Simulation summary

crystal  space group  system  theory  V/N [Å^3/atom]
Sr₂Ni₂SnSi₃  Cm  ε_[100] = +0.75%, uniaxial  r²SCAN  19.8